We ran r2SCAN shifted to the HSE06 gap on Na4BaO3 [Cc] and found that its long-wavelength limit of the optical refractive index n_∞ is 1.74, its ε_inf is 3.02, its refractive index n (λ = 589 nm) is 1.80, its long-wavelength refractive-index anisotropy is 0.042, its birefringence value (Δn) at λ = 589 nm is 0.050 and its Abbe's number is 16.

We ran r2SCAN on Mg2AuAl3 [P63/mmc, hexagonal] and found that its R(450 nm) is 71 %, its R(550 nm) is 73 %, its R(633 nm) is 73 % and its R(650 nm) is 73 %.